Formula  Space group  Case  Method  Remark  Result
Sb3Se4  R-3m  sulfur substituting for selenium (SSe) (3-fold site), 1 out of 16  DFT (r2SCAN)  doubtful: it includes the strain energy of another functional's geometry  substitution energy 0.07 eV
Ga2In2S3Te3  -  2D slab  SCAN+rVV10  doubtful  electron affinity 4.80 eV